{"formula": "AlN", "sg": "P63mc", "case": "ordered alloy with Sc on 1 of 4 Al sites, wurtzite structure, neutral Al3ScN4 cell of symmetry P3m1, Sc fills whole (0001) planes, in shear on (10-10) along [-12-10], other stresses relaxed", "xc": "HSE06 on r2SCAN geometries", "remark": "not checked against measurements; earlier instabilities weren't tested", "ideal shear strength (estimated at the r2SCAN peak strain) [GPa]": 13.6}
{"formula": "Ge", "sg": "Fd-3m", "case": "fully relaxed (001)[100] shear deformation", "xc": "RPBE", "remark": "the same calculation in r2SCAN missed its lab check", "τ_ideal (true shear stress, first peak) [GPa]": 8.33}
{"formula": "InP", "sg": "F-43m", "case": "ordered alloy with Ga on 1 of 8 In sites, F-43m In7GaP8 cell, zero net charge, (111)[11-2] shear deformation with all other strains free to relax", "xc": "HSE06 on r2SCAN geometries", "remark": "not checked against measurements; a rough estimate, from a coarse k-mesh; earlier instabilities weren't tested", "ideal shear strength (estimated at the r2SCAN peak strain) [GPa]": 5.76}
{"formula": "C", "sg": "Fd-3m", "case": "fully relaxed (111)[1-10] shear deformation", "xc": "DFT-r2SCAN", "remark": "this method missed its lab check", "τ_ideal (true shear stress, first peak) [GPa]": 108.8, "theoretical shear strength normalised by the shear modulus": 0.207}
{"formula": "MoSi2", "sg": "I4/mmm", "case": "C11b structure, (110)[1-11] shear at a constant hydrostatic pressure of 8 GPa, other stress components relaxed, stress and strain relative to the hydrostatic state", "xc": "DFT-PBEsol", "remark": "not checked against measurements", "τ_ideal (true shear stress, first peak) [GPa]": 32.4, "engineering shear strain γ at the ideal shear strength [%]": 24.5}
{"formula": "GaAs", "sg": "F-43m", "case": "ordered alloy with Be on 1 of 8 Ga sites, F-43m Ga7BeAs8 cell, zero net charge, (111)[11-2] shear deformation with all other strains free to relax", "xc": "RPBE", "remark": "not checked against measurements; earlier instabilities weren't tested", "τ_ideal (true shear stress, first peak) [GPa]": 5.51, "engineering shear strain γ at the ideal shear strength [%]": 35, "change in ideal shear strength relative to the pure host [%]": 3.9}
{"formula": "Si", "sg": "Fd-3m", "case": "ordered alloy with Te on 1 of 16 Si sites, F-43m Si15Te cell, zero net charge, (111)[11-2] shear deformation with all other strains free to relax", "xc": "HSE06 on r2SCAN geometries", "remark": "not checked against measurements; a rough estimate, from a coarse k-mesh; another distortion may set in much earlier; the functionals may not fail in the same way; earlier instabilities weren't tested", "ideal shear strength (estimated at the r2SCAN peak strain) [GPa]": 8.03}
{"formula": "Al", "sg": "Fm-3m", "case": "fully relaxed (111)[11-2] shear deformation", "xc": "RPBE", "remark": "the same calculation in r2SCAN missed its lab check; in r2SCAN an instability sets in before the peak", "τ_ideal (true shear stress, first peak) [GPa]": 3.06}